Simulation summary

Crystal  Symmetry  Case  Theory  Result
Ta2Ge  I4/mcm, No. 140  Sn atom occupying a Ge lattice site, 25% Sn  PBEsol  density of electronic states g(E) within roughly 0.4 eV on either side of the Fermi level 0.619 states/eV per atom
TaW3SSe7  Cm, No. 8  neutral Se-site vacancy (site 6 of 7), 24-atom cell  rVV10  density of electronic states g(E) within roughly 0.4 eV on either side of the Fermi level 0.378 states/eV per atom
Sr2HfSnO6  I4/m  -  r²SCAN  volume per atom 13.5 Å3/atom
cinnabar-type mercury selenide  P3_221, No. 154  Ni atom occupying a Hg lattice site, 1 in 12  PBEsol+DMFT  largest long-lived d-shell local moment in the paramagnetic state 1.783 μ_B; largest unscreened (instantaneous) d-shell local moment 1.866 μ_B